First-principles data

SevenNet-l3i5 (machine-learned potential) predicts that the (001) surface of monoclinic InGaO3 (C2/m) (11.8 Å film) has a surface energy γ of 1.23 J/m^2.